crystal & functional & remark & result \\
\hline
a single Mo adatom on two layers of pseudomorphic Pt on Ru(0001) & transition-state theory on r²SCAN+rVV10 & not checked against measurements; the adatom is metastable, as it's lower once it enters or rearranges the surface; functionals disagree on its spin; the added element's arrangement is assumed & surface-diffusion hop rate per path, lowest-barrier direction, 25 °C 5e+09 s⁻¹; surface-diffusion hop rate per path, lowest-barrier direction, 100 °C 1.7e+10 s⁻¹; surface-diffusion hop rate per path, lowest-barrier direction, 250 °C 7.2e+10 s⁻¹ \\
single Cu adatom on Cu(100) with 25% of the surface-layer atoms replaced by Au & transition-state theory on PBEsol with r²SCAN+rVV10's prefactor & not checked against measurements; the added element's arrangement is assumed & surface-diffusion hop rate per path, lowest-barrier direction, 25 °C 50 s⁻¹; surface-diffusion hop rate per path, lowest-barrier direction, 100 °C 7600 s⁻¹; surface-diffusion hop rate per path, lowest-barrier direction, 250 °C 2.3e+06 s⁻¹; surface-diffusion hop rate per path, lowest-barrier direction, 400 °C 5.6e+07 s⁻¹ \\
single Ru adatom on one layer of pseudomorphic W on Ta(110) & transition-state theory on PBEsol with r²SCAN+rVV10's prefactor & not checked against measurements; the added element's arrangement is assumed & surface-diffusion hop rate per path, lowest-barrier direction, 25 °C 0.0041 s⁻¹; surface-diffusion hop rate per path, lowest-barrier direction, 100 °C 3.2 s⁻¹; surface-diffusion hop rate per path, lowest-barrier direction, 250 °C 6400 s⁻¹; surface-diffusion hop rate per path, lowest-barrier direction, 400 °C 430000 s⁻¹ \\
single Ru adatom on the Mo(110) surface whose outermost layer is one-quarter Ir & transition-state theory on PBEsol with r²SCAN+rVV10's prefactor & not checked against measurements; the added element's arrangement is assumed & surface-diffusion hop rate per path, lowest-barrier direction, 25 °C 0.0030 s⁻¹; surface-diffusion hop rate per path, lowest-barrier direction, 100 °C 2.9 s⁻¹; surface-diffusion hop rate per path, lowest-barrier direction, 250 °C 7500 s⁻¹; surface-diffusion hop rate per path, lowest-barrier direction, 400 °C 580000 s⁻¹ \\